PBEsol+DMFT run on Ru2 Sb1 Ta1 (P4/mmm, tetragonal), with the lattice vectors of HfRu2Sb finished: largest long-lived d-shell local moment in the paramagnetic state = 0.144 μB, largest instantaneous d-shell magnetic moment = 1.490 μB, quasiparticle mass renormalization = 1.134
PBEsol+DMFT run on In1 Pt2 Ti1 (P4/mmm, tetragonal) finished: largest long-lived d-shell local moment in the paramagnetic state = 0.180 μB, largest instantaneous d-shell magnetic moment = 1.562 μB, quasiparticle mass renormalization = 1.130
PBEsol+DMFT run on Ir1 Ni5 (Cmmm, orthorhombic), biaxially strained by -1.5% in the (010) plane finished: largest long-lived d-shell local moment in the paramagnetic state = 0.222 μB, largest instantaneous d-shell magnetic moment = 1.057 μB, quasiparticle mass renormalization = 1.674
PBEsol+DMFT run on Ga2 Pt1 Rh3 (P-3m1, trigonal) finished: largest long-lived d-shell local moment in the paramagnetic state = 0.089 μB, largest instantaneous d-shell magnetic moment = 1.229 μB, quasiparticle mass renormalization = 1.141
PBEsol+DMFT run on NbMnRuIr (F-43m), +1% biaxial strain in the (111) plane, other dimensions held finished: largest long-lived d-shell local moment in the paramagnetic state = 3.937 μB, largest instantaneous d-shell magnetic moment = 4.041 μB
PBEsol+DMFT run on B19 TiPt (Pmma), +4.5% uniaxial strain along [001], other dimensions held finished: largest long-lived d-shell local moment in the paramagnetic state = 0.215 μB, largest instantaneous d-shell magnetic moment = 1.615 μB, quasiparticle mass renormalization = 1.205
PBEsol+DMFT run on VMoAs2 (P-3m1), on the lattice of VMoP2 finished: largest long-lived d-shell local moment in the paramagnetic state = 0.215 μB, largest instantaneous d-shell magnetic moment = 1.856 μB, quasiparticle mass renormalization = 1.243
PBEsol+DMFT run on Mg1 S4 V2 (C2/m, monoclinic), with the lattice vectors of MgV2Se4 finished: largest long-lived d-shell local moment in the paramagnetic state = 1.674 μB, largest instantaneous d-shell magnetic moment = 2.286 μB, quasiparticle mass renormalization = 3.516
PBEsol+DMFT run on Co1 Mo3 Rh2 (P-6m2, hexagonal), at p = 4 GPa finished: largest long-lived d-shell local moment in the paramagnetic state = 0.375 μB, largest instantaneous d-shell magnetic moment = 1.778 μB, quasiparticle mass renormalization = 1.337
PBEsol+DMFT run on Ge2 Hg1 Ni1 Y1 (I-4m2, tetragonal), biaxially strained by +1.5% in the (001) plane finished: largest long-lived d-shell local moment in the paramagnetic state = 0.037 μB, largest instantaneous d-shell magnetic moment = 0.948 μB, quasiparticle mass renormalization = 1.157
PBEsol+DMFT run on N1 Nb1 (Pm-3m, cubic) finished: largest long-lived d-shell local moment in the paramagnetic state = 0.123 μB, largest instantaneous d-shell magnetic moment = 1.620 μB, quasiparticle mass renormalization = 1.104
PBEsol+DMFT run on Co2Ni2AsP (Imma) finished: largest long-lived d-shell local moment in the paramagnetic state = 0.053 μB, largest instantaneous d-shell magnetic moment = 1.372 μB, quasiparticle mass renormalization = 1.378